DFT results

Calculations on the reaction O-H* + O-SiMe2Cl* → (O)2SiMe2* + HCl (later ligand exchange; following O-H* + SiMe2Cl2 → O-SiMe2Cl* + HCl; the grafted Si is bonded to one O of the surface) on amorphous SiO2 surface bearing 4.1 OH groups per nm² (1.45 nm² cell) with transition-state theory on rev-vdW-DF2//r2SCAN+rVV10 (remark: r2SCAN+rVV10 missed its lab check on barriers; one patch of a glass that a learned potential made) yield a log k (base 10, s⁻¹), 100 °C of -5.1, a log k (base 10, s⁻¹), 200 °C of -1.5, a log k (base 10, s⁻¹), 300 °C of 0.7 and a log k (base 10, s⁻¹), 400 °C of 2.3.